HSE06//r2SCAN+rVV10 gives the removal of one surface atom as H2O(g) on rearranged form of amorphous Al2O3 with OH, after adsorbing 1.8 HCl per nm² (1.11 nm² cell) (remark: not checked against measurements; a rebuilt layer, which a real surface needn't reach; an upper bound; one patch of a glass that a learned potential made) an energy of removal at the most favourable site found, using surface ligands where any are needed of 0.77 eV.
CCSD(T)//ωB97X-D3(BJ) predicts that gaseous CoS (name: cobalt monosulfide) (remark: not checked against measurements) has a vertical ionization energy of 8.36 eV, an AIE of 8.38 eV and a VEA of 1.62 eV.
rev-vdW-DF2//r2SCAN+rVV10 predicts that dicobalt hexacarbonyl tert-butylacetylene adsorbed on Si(111), with one H on each top Si atom (coverage 0.87 per nm², intact) (remark: not checked against measurements) has an adsorption energy E_ads (negative = exothermic) of -0.65 eV.
HISS gives an N dangling bond (backed by two Si) with added H near the interface of SiO2 on Si3N4 (model 2) (1.2 Å into the amorphous Si3N4 from interface 2) (remark: one site in one model; shallow levels aren't counted; a lower structure may be missing) a stable charge state across the a-Si3N4 band gap of 0.00 e.
r2SCAN-D4//ωB97X-D3(BJ) predicts that the gas-phase ion-pair formation e⁻ + Si(SiMe3)Cl2 → Si(SiMe3)Cl⁺ + Cl⁻ + e⁻ (remark: not checked against measurements) has a 0 K thermochemical limit for the reaction of 7.61 eV.
rev-vdW-DF2 gives C2H2/TiN(100) with mixed N/Ti termination a nearest surface N distance from adsorbate C of 1.44 angstrom, a nearest surface Ti distance from adsorbate C of 2.17 angstrom, a max. C-H bond length (adsorbate) of 1.12 angstrom and an intramolecular C–C bond length of the adsorbed species of 1.36 angstrom.
rev-vdW-DF2 predicts that the RhHF5/Rh(111) adsorption system has a shortest adsorbate-surface Rh-Rh bond length of 2.71 angstrom, a nearest surface Rh distance from adsorbate F of 2.12 angstrom, a nearest surface Rh distance from adsorbate H of 1.75 angstrom, a max. Rh-F bond length (adsorbate) of 2.02 angstrom and an intramolecular Rh–H bond length of the adsorbed species of 1.92 angstrom.
LAK on r2SCAN geometries gives an O atom (bonded to 1 Ga and 3 Zn at 1.83 to 2.23 Å) in reduced-density amorphous InGaZnO4 (ρ = 5.53 g cm⁻³) (defect-free, quenched sample 5) (remark: such values missed their lab check; a learned potential made the glass) a ¹⁷O C_Q of -2.17 MHz.